Simulation summary

With r²SCAN+D3(BJ), we obtain for Ga₂AlAs₃ (gallium aluminum arsenide) (space group Imm2) a computed energy gap of 1.15 eV.

Calculations on SiSeS (space group I2₁2₁2₁) with PBE+D3 yield a computed energy gap of 2.36 eV.

In the lab, bulk PbSe (cubic, Fm-3m) shows a band gap of 0.28 eV. Calculations on rock salt PbSe(110) (film thickness 13.2 Å) with HSE06 yield a computed energy gap of 1.51 eV.

Calculations on chalcopyrite BeSiAs2 (space group I-42d) with HSE06@PBE yield a computed energy gap of 1.65 eV.